DFT results

Pt2CuBe (Fm-3m) / GGA-PBEsol / ρ 15.59 g cm⁻³ / E_compound − E_competing phases 83 meV per atom / D(E_F) 0.23 per eV per atom
monoclinic TiTcO4 (#14) / r²SCAN+U / ρ 5.39 g cm⁻³ / E_compound − E_competing phases 5 meV per atom
monoclinic PbLa2ThW4O14 (#12) / r²SCAN+U / ρ 9.27 g cm⁻³ / E_compound − E_competing phases 99 meV per atom
orthorhombic Ca5Ge2S (#63) / r²SCAN / ρ 2.90 g cm⁻³ / E_compound − E_competing phases 122 meV per atom / energy of cohesion 3.68 eV/atom / D(E_F) 0.04 per eV per atom